Computed values

| Compound | Case | Method | Remark | Result |
|---|---|---|---|---|
| gaseous WSCl4⁻ | doublet, anion of: tetrachlorosulfidotungsten | ωB97X-D3(BJ) | - | W-S internuclear distance 2.093 Å; r(W-Cl) (center to ligand) 2.343 Å; narrowest Cl–W–Cl angle 85 deg; largest Cl–W–Cl bond angle 147 deg; smallest ∠(Cl–W–S) 106 deg; widest Cl–W–S angle 107 deg |
| gaseous WS2 | name: tungsten disulfide | ωB97X-D3(BJ) | a ground state's spin is unsure | r(W-S) (center to ligand) 2.101 Å; S–W–S angle 114 deg |